DFT results

Formula	Space group	Case	Method	Result
CsSH (cesium hydrosulfide)	I4/m, no. 87	-	r²SCANh	calculated min. direct gap 4.55 eV; volumetric mass density 3.50 g/cm3
As<sub>2</sub>PoTe<sub>2</sub>	C2/m, no. 12	-	r²SCAN+rVV10	volumetric mass density 6.83 g/cm3; cohesive energy (E<sub>coh</sub>) 2.70 eV atom⁻¹
CsAgO	I4/mmm	-	PBE	magnetization M 0.0 μ_B/atom
ThRu<sub>3</sub>C	Pm-3m, no. 221	NM calculation	r²SCAN	formation enthalpy -0.3 eV atom⁻¹